Simulation summary

DFT-r2SCAN run on V5Ga3 (I4/mcm) finished: nearest neighbours (Ga–Ga) = 2.38 Å, nearest neighbours (V–V) = 2.38 Å, nearest neighbours (V–Ga) = 2.57 Å
DFT-r2SCAN run on rhombohedral Zr₂CBi (R-3m) finished: mean interband ε2 from 800 to 2500 nm = 28